Simulation summary

| formula | symmetry | functional | remark | d ln μ/d ln V of the magnetic moment μ | bulk modulus −V(∂P/∂V) [GPa] |
|---|---|---|---|---|---|
| triclinic Fe4Al11 | #2 | DFT-r2SCAN | - | 1.76 | 134 |
| monoclinic Bi2NiZrO6 | #14 | r²SCAN+U | - | 0.00 | 156 |
| hexagonal TiFeP | #189 | DFT-r2SCAN | - | 1.93 | 185 |
| monoclinic MnTiVS4 | #8 | DFT-r2SCAN | - | 0.50 | 73.2 |
| hexagonal Sc3In | P63/mmc | DFT-r2SCAN | - | 0.20 | 67.4 |
| hexagonal LiCo6P4 | #187 | DFT-r2SCAN | - | 3.77 | 209 |
| Ti3CuGa3 | C2/m | DFT-r2SCAN | - | 6.80 | 124 |
| TiV7 | R-3m | DFT-r2SCAN | - | 5.16 | 126 |
| orthorhombic TiRhIrCu | #47 | DFT-r2SCAN | - | 5.57 | 239 |
| tetragonal TiMnPt6 | #123 | DFT-r2SCAN | - | 0.40 | 241 |
| MnP2O6 | C2/c | r²SCAN+U | - | 0.03 | 54.8 |
| cubic CoMn2S4 | #227 | DFT-r2SCAN | - | 0.72 | 75.3 |
| tetragonal Ca2IrN2 | #139 | DFT-r2SCAN | - | 1.46 | 88.5 |
| triclinic Bi2FePd3O8 | #2 | r²SCAN+U | - | -0.14 | 98.5 |
| trigonal SrMnRhO6 | #149 | DFT-r2SCAN | - | 0.34 | 99.2 |
| hexagonal Cr4SnGeC2 | #187 | DFT-r2SCAN | - | 1.24 | 128 |
| hexagonal Ti5Ga3S | #193 | DFT-r2SCAN | - | 2.37 | 129 |
| tetragonal TbMn2Ge2 | #139 | DFT-r2SCAN | 4f moments left out | 0.69 | 85.8 |
| rhombohedral Zr3Cr2Mn7 | #166 | DFT-r2SCAN | - | 1.24 | 81.1 |
| monoclinic Y4Ga2O | #11 | DFT-r2SCAN | - | 0.26 | 61.5 |
| CeCo2As2 | I4/mmm | DFT-r2SCAN | - | 0.87 | 103 |
| hexagonal BaNi3Au2 | #191 | DFT-r2SCAN | - | 2.23 | 102 |
| Sr4LaMg5 | P4/mmm | DFT-r2SCAN | - | 2.04 | 22.3 |
| Sc5Co4Ni | P4/mmm | DFT-r2SCAN | - | 2.04 | 104 |
| monoclinic Ba10SrCa6 | #12 | DFT-r2SCAN | - | 0.05 | 9.9 |
| tetragonal Pd5PtAg4 | #123 | DFT-r2SCAN | - | 1.51 | 152 |
| Dy2Tl | Pmmn | DFT-r2SCAN | 4f moments left out | 0.11 | 58.7 |
| cubic AlV4Se8 | #216 | DFT-r2SCAN | - | 0.45 | 69.6 |
| orthorhombic Ti5CuZn4 | #51 | DFT-r2SCAN | - | 0.90 | 116 |
| Sc4In5Al2 | P2/m | DFT-r2SCAN | - | -0.57 | 73.8 |
| monoclinic NiPt8Al2 | #12 | DFT-r2SCAN | - | 1.83 | 229 |
| tetragonal Ta4CrMn3 | #123 | DFT-r2SCAN | - | 4.85 | 235 |